According to r2SCAN+U, monoclinic KBa₂PuO₆ [P2₁/c] has a modulus of the Pu atomic spin moment with SO coupling of 1.14 μ_B and a total m_s (with SOC) of 0.97 μB per formula unit. According to DFT (r2SCAN), trigonal CeCuAsH [P3̄m1] has a ⟨q_Bader⟩(Ce) of 1.66 e, a ⟨q_Bader⟩(Cu) of -0.01 e, a ⟨q_Bader⟩(As) of -1.13 e and a ⟨q_Bader⟩(H) of -0.52 e. According to DFT (r2SCAN), monoclinic Cs₂Rb₃IrO₆ [C2/m] has a net magnetization of 0.095 T and a spin polarization of the density of states at the Fermi level of 100 %. At the hybrid DFT (HSE06) level, trigonal Ba₃AlSn₂O₉ [P3̄m1] shows a calculated band gap of 0.0 eV. According to DFT (r2SCAN), monoclinic CuInZrSe₃ [P2₁/m] has an electron effective mass along [010] of 0.44 m_0, an effective mass of conduction electrons along a direction inclined 4° to the reciprocal lattice vector a* of 0.87 m_0 and an electron effective mass m_e* at 4° from c of 1.2 m_0. At the DFT (r2SCAN) level, tetragonal Nb₂CrIr₉ [P4/mmm] shows a bulk resistivity times mean free path along the axis where the product is largest of 14.9 ×10⁻¹⁶ Ω m² and a transport spin polarisation of -8 %. According to DFT (r2SCAN), hexagonal ScZnGa [P6₃mc] has an abs. cross section per particle volume (small sphere in water, 400–700 nm) of 15 μm²/μm³ and an abs. cross section per particle volume (small sphere in water, 700–1350 nm) of 2.9 μm²/μm³. At the DFT (r2SCAN) level, orthorhombic MnSb₂S₄ shows a linear pressure coefficient of E_g of -30.4 meV/GPa, a calculated slope of E_g versus the natural logarithm of volume of 0.81 eV, a calculated change in the smallest direct energy gap per unit volumetric strain of 0.60 eV, a volume dependence of the magnetic moment, ∂ln m/∂ln V of 0.07 and a bulk modulus B of 26.7 GPa. According to r2SCAN + SOC, triclinic C₁₇H₁₅NO₂S [P1̄] has a valence-band spin splitting of 0.00 meV, a valence-band spin-splitting coefficient α of 0.00 eV Å, a spin-orbit-induced spin splitting in the conduction band of 0.00 meV and a k-linear conduction-band spin-splitting coefficient of 0.00 eV Å. At the DFT (r2SCAN) level, tetragonal Pd₂ZnAl [P4/mmm] shows an elastic stiffness C11 of 186 GPa, an elastic stiffness C12 of 155 GPa, an elastic stiffness C13 of 154 GPa, an elastic stiffness C33 of 175 GPa, an elastic stiffness C44 of 88.0 GPa and an elastic stiffness C66 of 83.1 GPa. At the r2SCAN+rVV10 level, BaCaBi [I4/mmm] shows a plasma energy of 0.60 eV, a root mean square (RMS) electron velocity on the Fermi surface of 2.01 ×10⁵ m/s, a product of electrical resistivity ρ and carrier mean free path λ of 367 ×10⁻¹⁶ Ω m², a minimum plasma frequency of 0.31 eV, a plasma frequency along the direction where it is highest of 0.70 eV and a ρ × λ (best axis) of 301 ×10⁻¹⁶ Ω m². According to DFT (r2SCAN), tetragonal CoNi₂ [I4/mmm] has a Re(ε) at 633 nm of -9.7 and an absorptive part ε_2 of the complex permittivity for 633 nm light of 23.